Simulation summary

Compound, Symmetry, Case, Theory, Remark, Result, measured
Mg3Cu2In, "P4/mmm, tetragonal", -, r²SCAN, "doubtful: the k-mesh, or the interpolation on it, may be too coarse", cell length a 3.098 Å; lattice parameter c 11.07 Å, -
YSc3C2S2, P3m1, -, GGA-PBEsol, -, cell length a 3.477 Å; lattice parameter c 12.06 Å; ρ 4.102 g/cm3; mean distance to the closest neighbouring atom 2.427 Å, -
NiWF6, R-3, -, r²SCAN, -, cell length a 5.008 Å; lattice parameter c 14.00 Å; ρ 5.839 g/cm3; mean distance to the closest neighbouring atom 1.968 Å, -
Li3YP2, "P-3m1, trigonal", -, r²SCAN, -, cell length a 4.101 Å; lattice parameter c 6.609 Å; ρ 2.962 g/cm3; mean distance to the closest neighbouring atom 2.549 Å, -
Cu2AlBSe4, I-4, -1.5% uniaxial strain along [001], HSE, -, cell length a 5.497 Å; lattice parameter c 10.24 Å; ρ 5.161 g/cm3; mean distance to the closest neighbouring atom 2.205 Å; smallest first-neighbour distance of aluminum 2.395 Å; first-shell Al bond distance (max.) 2.395 Å, -
ZnAl4As4S, "R3m, rhombohedral", -, r²SCAN, -, cell length a 3.987 Å; lattice parameter c 48.57 Å; ρ 3.763 g/cm3; mean distance to the closest neighbouring atom 2.402 Å; smallest first-neighbour distance of aluminum 2.284 Å; first-shell Al bond distance (max.) 2.471 Å, -
Sr4SSe3, "P4/mmm, tetragonal", -, HSE, -, cell length a 4.396 Å; lattice parameter c 12.42 Å; ρ 4.285 g/cm3; mean distance to the closest neighbouring atom 3.074 Å, -
dialuminum triselenide, "Imm2, orthorhombic", -, r²SCAN, -, cell length a 3.849 Å; lattice parameter b 11.65 Å; lattice parameter c 5.642 Å; ρ 3.817 g/cm3; mean distance to the closest neighbouring atom 2.361 Å, Al2Se3 (α): density 3.91 g/cm³
Pb3CdSe4, "C2/m, monoclinic", ε_biax = -0.75% in the (010) plane, r²SCAN, -, cell length a 14.07 Å; lattice parameter b 4.309 Å; lattice parameter c 7.391 Å; ρ 7.903 g/cm3; mean distance to the closest neighbouring atom 2.924 Å; smallest first-neighbour distance of lead 2.976 Å, -
La2YAlO6, "R-3, rhombohedral", -, r²SCAN, -, cell length a 5.755 Å; lattice parameter c 13.64 Å; ρ 6.236 g/cm3; mean distance to the closest neighbouring atom 2.050 Å, -
SrAg4Hg, "P-6m2, hexagonal", -, r²SCAN, -, cell length a 5.792 Å; lattice parameter c 4.615 Å; ρ 8.912 g/cm3; mean distance to the closest neighbouring atom 2.925 Å; average distance between Hg and its 6 nearest neighbours 2.864 Å, -
AgTlSnF6, "P312, trigonal", -, r²SCAN, -, cell length a 6.058 Å; lattice parameter c 5.434 Å; ρ 5.240 g/cm3; mean distance to the closest neighbouring atom 2.123 Å; mean nearest-neighbour distance of F 1.980 Å, -